- GaAs (gallium monoarsenide) (space group F-43m), ordered alloy formed by replacing 1 out of every 8 Ga atoms with Al, neutral Ga7AlAs8 cell of symmetry F-43m, in shear on (111) along [11-2], other stresses relaxed: RPBE shear stress (true) at 21% applied shear strain 4.64 GPa, shear stress (true) at 24.5% applied shear strain 4.98 GPa, shear stress (true) at 28% applied shear strain 5.20 GPa, shear stress (true) at 31.5% applied shear strain 5.31 GPa, shear stress (true) at 35% applied shear strain 5.27 GPa, shear stress (true) at 38.5% applied shear strain 5.15 GPa
- Ge3N4 (trigermanium tetranitride) (space group P6_3/m), β-Si3N4-type structure, in shear on (01-10) along [0001], other stresses relaxed: PBEsol shear stress (true) at 19.2% applied shear strain 10.6 GPa, shear stress (true) at 20.2% applied shear strain 10.8 GPa, shear stress (true) at 21% applied shear strain 10.8 GPa, shear stress (true) at 21.4% applied shear strain 10.4 GPa, shear stress (true) at 21.9% applied shear strain -0.72 GPa
- PtAl2 (space group Fm-3m), fluorite-type structure, under a constant hydrostatic tension of 2 GPa, in shear on (001) along [110], other stresses relaxed, stress and strain counted from the hydrostatic state: PBEsol (remark: past the first instability in r2SCAN) shear stress (true) at 35% applied shear strain 10.9 GPa, shear stress (true) at 35.9% applied shear strain 11.1 GPa
- NbN (niobium(III) nitride) (space group Fm-3m), under a constant hydrostatic pressure of 8 GPa, in shear on (110) along [1-10], other stresses relaxed, stress and strain counted from the hydrostatic state: r²SCAN (remark: in r2SCAN the structure is unstable, or nearly so, even before it's strained) shear stress (true) at 1.4% applied shear strain 4.32 GPa, shear stress (true) at 3.5% applied shear strain 10.2 GPa, shear stress (true) at 7% applied shear strain 18.9 GPa, shear stress (true) at 10.5% applied shear strain 25.6 GPa, shear stress (true) at 14% applied shear strain 29.2 GPa, shear stress (true) at 17.5% applied shear strain 30.1 GPa
- IrAl3 (space group P63/mmc), Na3As-type structure, in shear on (01-10) along [2-1-10], other stresses relaxed: PBEsol shear stress (true) at 1.4% applied shear strain 0.37 GPa, shear stress (true) at 3.5% applied shear strain 1.08 GPa, shear stress (true) at 7% applied shear strain 2.61 GPa, shear stress (true) at 10.5% applied shear strain 3.90 GPa, shear stress (true) at 14% applied shear strain 5.71 GPa, shear stress (true) at 17.5% applied shear strain 7.59 GPa
- ZrSi2 (zirconium disilicide) (space group Cmcm), C49 structure, axes c < a < b, in shear on (010) along [100], other stresses relaxed: r²SCAN shear stress (true) at 1.4% applied shear strain 1.62 GPa, shear stress (true) at 3.5% applied shear strain 4.01 GPa, shear stress (true) at 7% applied shear strain 7.76 GPa, shear stress (true) at 10.5% applied shear strain 11.0 GPa, shear stress (true) at 14% applied shear strain 13.6 GPa, shear stress (true) at 17.5% applied shear strain 15.3 GPa
- Ge (germanium) (space group Fd-3m), ordered alloy formed by replacing 1 out of every 16 Ge atoms with Be, neutral Ge15Be cell of symmetry F-43m, in shear on (111) along [11-2], other stresses relaxed: PBEsol shear stress (true) at 36.8% applied shear strain 4.61 GPa, shear stress (true) at 38.5% applied shear strain 4.34 GPa
- CoSi (cobalt monosilicide) (space group P2_13), B20 structure, in shear on (001) along [010], other stresses relaxed: r²SCAN shear stress (true) at 1.4% applied shear strain 1.90 GPa, shear stress (true) at 3.5% applied shear strain 4.70 GPa, shear stress (true) at 7% applied shear strain 9.13 GPa, shear stress (true) at 10.5% applied shear strain 13.0 GPa, shear stress (true) at 14% applied shear strain 15.9 GPa, shear stress (true) at 15.8% applied shear strain 16.7 GPa